formula  symmetry  method  density of states within about 0.2 eV of the Fermi level [states/eV per atom]
La3Sn  No. 221  WC  1.296